Q: What does PBE give for Na2OsCl3Br3 [Fmm2, orthorhombic]?
A: The net magnetic moment is 0.2 μB per atom.

Q: What does PBE give for Mn3Co [P4/mmm, tetragonal] (remark: doubtful)?
A: The net magnetic moment is 1.5 μB per atom.